At the WC level, ZrGe2N4 (R3m) (+3% [0001] uniaxial strain, lateral dimensions fixed) (remark: doubtful) shows a hole effective mass (harmonic mean over directions) of 0.288 mₑ.
At the r2SCAN level, Ga2AlN3 (P3m1) (+3% biaxial strain parallel to (0001)) shows a hole effective mass (harmonic mean over directions) of 0.484 mₑ.
According to AM05, α-cesium lead triiodide has a hole effective mass (harmonic mean over directions) of 0.137 mₑ.
At the PBE level, a sheet of InS (+1.6% uniaxial strain in its plane, at right angles to a shortest lattice vector, other dimensions held) (remark: doubtful) shows a hole effective mass (harmonic mean over directions) of 3.441 mₑ.
At the revTPSS level, an ultrathin sheet of Ga4Se3Te3 shows a hole effective mass (harmonic mean over directions) of 0.193 mₑ.
According to revPBE+D3(BJ), PbCdI4 (P3m1) has a hole effective mass (harmonic mean over directions) of 0.906 mₑ.
According to PBE, high quartz (silica) (remark: doubtful) has a hole effective mass (harmonic mean over directions) of 2.973 mₑ.
According to PBE, InScN2 (Cm) (remark: doubtful) has a hole effective mass (harmonic mean over directions) of 2.048 mₑ.
According to r2SCAN, 2H-WSSe (P63mc) (+2% biaxial strain parallel to (0001)) has a hole effective mass (harmonic mean over directions) of 0.606 mₑ.
According to revPBE, magnesium titanate (P4mm) (remark: doubtful) has a hole effective mass (harmonic mean over directions) of 1.444 mₑ.
At the PBEsol level, SrPbHf2O6 (P42/mcm) shows a hole effective mass (harmonic mean over directions) of 0.586 mₑ and a relative energy vs. I-42m ordering of 1.039 meV/atom.
At the PBE+D3(BJ) level, Al8Te2Se5S (Pm) (+3% uniaxial strain along [100]) shows a hole effective mass (harmonic mean over directions) of 0.381 mₑ, an elastic strain energy of 5.409 meV/atom and an axial stress under uniaxial loading (tensile positive) of 2.269 GPa.